Computed values

| Crystal | Symmetry | System | Method | Result |
|---|---|---|---|---|
| O₆TeW | R3̄, rhombohedral | (0001) in-plane biaxial strain of +3% | DFT (PBE) | strain energy E_s 6.528 meV/atom; mean in-plane stress σ_∥ (positive = tensile) 3.106 GPa |
| NaNO2 | Imm2 | -3.6% biaxial strain in the (100) plane | DFT (PBEsol) | strain energy E_s 8.202 meV/atom; mean in-plane stress σ_∥ (positive = tensile) -2.557 GPa |
| PtS₄Se₄Sn₂Zr | - | 2D slab, +0.75% in-plane uniaxial strain perpendicular to the shortest lattice vector | r2SCAN meta-GGA | strain energy E_s 0.492 meV/atom; 2D uniaxial stress σ (positive in tension) 0.522 N/m |
| Mo₃P₅TaW | P3m1, trigonal | (101̄0) in-plane biaxial strain of -2.4% | PET-MAD-S 1.6 (machine-learned potential) | strain energy E_s 23.21 meV/atom; mean in-plane stress σ_∥ (positive = tensile) -10.98 GPa |